Simulation summary

With r2SCAN meta-GGA, we obtain for titanium replacing hafnium paired with a hydrogen interstitial in ordered Hf0.5Zr0.5O2 (No. 7) (+1 charge state, polar o-phase, Hf and Zr ordered on alternate (001) planes) (remark: such values missed their lab check) a ΔE_B(O 1s) w.r.t. perfect bulk (initial-state approx., 1 atom, 3.0 Å from defect center) of 0.47 eV, a ΔE_B(O 1s) w.r.t. perfect bulk (initial-state approx., 1 atom, 3.1 Å from defect center) of 0.26 eV, a ΔE_B(O 1s) w.r.t. perfect bulk (initial-state approx., 1 atom, 3.3 Å from defect center) of 0.12 eV, an initial-state O 1s BE shift vs. pristine bulk (one atom at 3.6 Å from the defect center, lower-valued of 2 distinct environments there) of 0.13 eV, an O 1s BE shift vs. defect-free bulk in the initial-state approximation (single atom 3.6 Å from the defect centre, higher-valued of 2 environments at this distance) of 0.22 eV and a ΔE_B(O 1s) w.r.t. perfect bulk (initial-state approx., 1 atom, 4.8 Å from defect center) of 0.24 eV.
With r2SCAN meta-GGA, we obtain for carbon replacing aluminum paired with calcium replacing aluminum in alpha-aluminum(III) oxide (net charge 0 e) (remark: such values missed their lab check) an initial-state O 1s BE shift vs. pristine bulk (one atom at 2.9 Å from the defect center, lower-valued of 2 distinct environments there) of -0.36 eV, an O 1s BE shift vs. defect-free bulk in the initial-state approximation (single atom 2.9 Å from the defect centre, higher-valued of 2 environments at this distance) of 0.41 eV, a ΔE_B(O 1s) w.r.t. perfect bulk (initial-state approx., 1 atom, 3.2 Å from defect center) of -1.22 eV, a ΔE_B(O 1s) w.r.t. perfect bulk (initial-state approx., 1 atom, 3.4 Å from defect center) of -0.85 eV, an initial-state O 1s BE shift vs. pristine bulk (one atom at 3.5 Å from the defect center, lower-valued of 2 distinct environments there) of -0.58 eV and an O 1s BE shift vs. defect-free bulk in the initial-state approximation (single atom 3.5 Å from the defect centre, higher-valued of 2 environments at this distance) of 0.19 eV.
Calculations on F on O's site next to Zr on Sc's site in cubic Sc2O3 (Ia-3) (charge -2, on the Sc site with 6 O at 2.08 to 2.16 Å) with r2SCAN meta-GGA (remark: such values missed their lab check) yield a ΔE_B(O 1s) w.r.t. perfect bulk (initial-state approx., 1 atom, 3.3 Å from defect center) of -0.17 eV, an initial-state O 1s BE shift vs. pristine bulk (one atom at 3.5 Å from the defect center, lower-valued of 2 distinct environments there) of -0.35 eV, an O 1s BE shift vs. defect-free bulk in the initial-state approximation (single atom 3.5 Å from the defect centre, higher-valued of 2 environments at this distance) of -0.13 eV, a ΔE_B(O 1s) w.r.t. perfect bulk (initial-state approx., 1 atom, 4.2 Å from defect center) of -0.41 eV, a ΔE_B(O 1s) w.r.t. perfect bulk (initial-state approx., 1 atom, 4.4 Å from defect center) of -0.21 eV and a ΔE_B(O 1s) w.r.t. perfect bulk (initial-state approx., 1 atom, 4.9 Å from defect center) of -0.63 eV.
Calculations on Lu on Hf's site next to interstitial F in monoclinic HfO2 (P21/c) (charge -2) with r2SCAN meta-GGA (remark: such values missed their lab check) yield a ΔE_B(O 1s) w.r.t. perfect bulk (initial-state approx., 1 atom, 1.9 Å from defect center) of -1.08 eV, a ΔE_B(O 1s) w.r.t. perfect bulk (initial-state approx., 1 atom, 2.0 Å from defect center) of -0.87 eV, a ΔE_B(O 1s) w.r.t. perfect bulk (initial-state approx., 1 atom, 2.5 Å from defect center) of -0.55 eV, a ΔE_B(O 1s) w.r.t. perfect bulk (initial-state approx., 1 atom, 2.7 Å from defect center) of -0.62 eV, a mean O 1s BE shift vs. defect-free bulk in the initial-state approximation (2 atoms 3.0 Å from the defect centre, lower-valued of 2 groups at this distance) of -0.59 eV and an O 1s BE shift vs. defect-free bulk in the initial-state approximation (single atom 3.0 Å from the defect centre, higher-valued of 2 environments at this distance) of -0.30 eV.
Calculations on magnesium replacing silicon paired with a lithium interstitial in α-quartz silicon(IV) oxide (net charge -1 e) with r2SCAN meta-GGA (remark: such values missed their lab check) yield an initial-state O 1s core-level binding-energy shift relative to the perfect crystal, averaged over 2 atoms 1.4 Å from the defect center of -2.50 eV, an initial-state Si 2p core-level binding-energy shift relative to the perfect crystal, averaged over 2 atoms 2.8 Å from the defect center of -1.50 eV, an initial-state O 1s core-level binding-energy shift relative to the perfect crystal, averaged over 2 atoms 2.8 Å from the defect center of -3.16 eV, an initial-state O 1s core-level binding-energy shift relative to the perfect crystal, averaged over 2 atoms 3.2 Å from the defect center of 0.06 eV, an initial-state O 1s core-level binding-energy shift relative to the perfect crystal, averaged over 2 atoms 3.7 Å from the defect center of -0.89 eV and an initial-state Si 2p core-level binding-energy shift relative to the perfect crystal, averaged over 2 atoms 3.7 Å from the defect center of -1.85 eV.
Calculations on germanium replacing zirconium paired with hafnium replacing zirconium in baddeleyite (zirconium(IV) oxide) (net charge -2 e) with r2SCAN meta-GGA (remark: such values missed their lab check) yield an initial-state O 1s core-level binding-energy shift relative to the perfect crystal, averaged over 2 atoms 1.3 Å from the defect center of -0.26 eV, a ΔE_B(O 1s) w.r.t. perfect bulk (initial-state approx., 1 atom, 2.5 Å from defect center) of -0.29 eV, an initial-state O 1s BE shift vs. pristine bulk (one atom at 2.6 Å from the defect center, lower-valued of 2 distinct environments there) of -0.36 eV, an O 1s BE shift vs. defect-free bulk in the initial-state approximation (single atom 2.6 Å from the defect centre, higher-valued of 2 environments at this distance) of -0.26 eV, an initial-state O 1s BE shift vs. pristine bulk (one atom at 3.0 Å from the defect center, lower-valued of 2 distinct environments there) of -0.64 eV and an O 1s BE shift vs. defect-free bulk in the initial-state approximation (single atom 3.0 Å from the defect centre, higher-valued of 2 environments at this distance) of -0.35 eV.
Calculations on zirconium replacing yttrium paired with a native oxygen interstitial in bixbyite yttrium sesquioxide (defect charge -1, Y site with CN = 6, host d(Y–O) = 2.25–2.33 Å) with r2SCAN meta-GGA (remark: such values missed their lab check) yield an initial-state chemical shift of the oxygen 1s binding energy, referenced to the perfect host, for the atom with the 3rd highest value among 3 distinct kinds located 3.5 Å from the centre of the defect of -0.55 eV, an O 1s BE(defective) − BE(pristine), initial state only, single atom, 2nd highest value of 3 kinds of site at 3.5 Å from the defect centre of -0.45 eV, an initial-state O 1s core-level binding-energy shift relative to the perfect crystal (single atom 3.5 Å from the defect center, highest value among 3 inequivalent sites at that distance) of -0.38 eV, a ΔE_B(O 1s) w.r.t. perfect bulk (initial-state approx., 1 atom, 5.0 Å from defect center) of -0.39 eV and a ΔE_B(O 1s) w.r.t. perfect bulk (initial-state approx., 1 atom, 5.3 Å from defect center) of -0.41 eV.
With r2SCAN meta-GGA, we obtain for sodium replacing strontium paired with a hydrogen interstitial in tetragonal strontium titanium trioxide (No. 140) (net charge 0 e) (remark: such values missed their lab check) an initial-state O 1s core-level binding-energy shift relative to the perfect crystal, averaged over 2 atoms 3.2 Å from the defect center of 0.01 eV, a ΔE_B(O 1s) w.r.t. perfect bulk (initial-state approx., 1 atom, 3.5 Å from defect center) of 0.01 eV, an initial-state O 1s core-level binding-energy shift relative to the perfect crystal, averaged over 2 atoms 4.2 Å from the defect center of 0.08 eV and an initial-state O 1s core-level binding-energy shift relative to the perfect crystal, averaged over 2 atoms 4.6 Å from the defect center of 0.27 eV.
With r2SCAN meta-GGA, we obtain for fluorine replacing oxygen paired with zirconium replacing lanthanum in hexagonal lanthanum sesquioxide (No. 164) (charge state 0, at the O site with 6 La neighbors at 2.73 Å) (remark: such values missed their lab check) an initial-state O 1s BE shift vs. pristine bulk (one atom at 3.6 Å from the defect center, lower-valued of 2 distinct environments there) of 0.05 eV, an O 1s BE shift vs. defect-free bulk in the initial-state approximation (single atom 3.6 Å from the defect centre, higher-valued of 2 environments at this distance) of 0.31 eV, a ΔE_B(O 1s) w.r.t. perfect bulk (initial-state approx., 1 atom, 4.2 Å from defect center) of 0.03 eV and a ΔE_B(O 1s) w.r.t. perfect bulk (initial-state approx., 1 atom, 4.3 Å from defect center) of -0.01 eV.
Calculations on Au on Ge's site in rutile GeO2 (P42/mnm) (charge +1) with r2SCAN meta-GGA (remark: such values missed their lab check) yield an initial-state O 1s core-level binding-energy shift relative to the perfect crystal, averaged over 6 atoms 2.0 Å from the defect center of 1.09 eV, an initial-state Ge 2p core-level binding-energy shift relative to the perfect crystal, averaged over 2 atoms 2.9 Å from the defect center of 0.28 eV, an initial-state O 1s core-level binding-energy shift relative to the perfect crystal, averaged over 4 atoms 3.3 Å from the defect center of 0.33 eV, an initial-state O 1s core-level binding-energy shift relative to the perfect crystal, averaged over 3 atoms 3.5 Å from the defect center of 0.23 eV, a ΔE_B(Ge 2p) w.r.t. perfect bulk (initial-state approx., 1 atom, 3.5 Å from defect center) of 0.32 eV and an initial-state O 1s core-level binding-energy shift relative to the perfect crystal, averaged over 2 atoms 5.2 Å from the defect center of 0.34 eV.
Calculations on boron replacing magnesium paired with lithium replacing magnesium in magnesium monoxide (MgO) (net charge 0 e) with r2SCAN meta-GGA (remark: such values missed their lab check) yield an initial-state O 1s core-level binding-energy shift relative to the perfect crystal, averaged over 2 atoms 3.9 Å from the defect center of -0.77 eV.
With r2SCAN meta-GGA, we obtain for fluorine replacing oxygen in wurtzite beryllium monoxide (net charge -1 e) (remark: such values missed their lab check) an initial-state O 1s core-level binding-energy shift relative to the perfect crystal, averaged over 2 atoms 2.3 Å from the defect center of -0.65 eV, an initial-state O 1s core-level binding-energy shift relative to the perfect crystal, averaged over 2 atoms 2.4 Å from the defect center of -0.72 eV, a ΔE_B(O 1s) w.r.t. perfect bulk (initial-state approx., 1 atom, 2.6 Å from defect center) of -0.29 eV, an initial-state O 1s core-level binding-energy shift relative to the perfect crystal, averaged over 2 atoms 2.8 Å from the defect center of -0.41 eV, an initial-state O 1s core-level binding-energy shift relative to the perfect crystal, averaged over 2 atoms 3.2 Å from the defect center of -0.86 eV and a ΔE_B(O 1s) w.r.t. perfect bulk (initial-state approx., 1 atom, 3.7 Å from defect center) of -0.98 eV.
Calculations on nitrogen replacing oxygen paired with nitrogen replacing oxygen in rhombohedral lanthanum aluminium oxide (No. 167) (net charge 0 e) with r2SCAN meta-GGA (remark: such values missed their lab check) yield an initial-state O 1s BE shift vs. pristine bulk (one atom at 2.6 Å from the defect center, lower-valued of 2 distinct environments there) of -0.25 eV, an O 1s BE shift vs. defect-free bulk in the initial-state approximation (single atom 2.6 Å from the defect centre, higher-valued of 2 environments at this distance) of -0.14 eV, a ΔE_B(O 1s) w.r.t. perfect bulk (initial-state approx., 1 atom, 2.8 Å from defect center) of -0.13 eV, an initial-state O 1s BE shift vs. pristine bulk (one atom at 3.2 Å from the defect center, lower-valued of 2 distinct environments there) of -0.06 eV, an O 1s BE shift vs. defect-free bulk in the initial-state approximation (single atom 3.2 Å from the defect centre, higher-valued of 2 environments at this distance) of 0.12 eV and an initial-state O 1s core-level binding-energy shift relative to the perfect crystal, averaged over 2 atoms 3.4 Å from the defect center of 0.02 eV.
With r2SCAN meta-GGA, we obtain for chlorine replacing oxygen paired with chlorine replacing oxygen in cuprite (red copper oxide) (net charge -2 e) (remark: such values missed their lab check) a ΔE_B(O 1s) w.r.t. perfect bulk (initial-state approx., 1 atom, 3.1 Å from defect center) of -1.36 eV.